First-principles data

Q: What does r²SCAN+D3(BJ) give for ordered Cd0.4Zn0.6Se (I-4m2) (+3.6% biaxial strain in the (001) plane, other dimensions held)?
A: The m_h* (harmonic average over directions) is 0.263 m₀, the strain energy per atom is 24.01 meV per atom and the average in-plane stress (tensile positive) is 4.014 GPa.

Task: estimate the r²SCAN result for Ba4Zr3O10 (I4/mmm) (remark: doubtful).
Answer: m_h* (harmonic average over directions) 1.487 m₀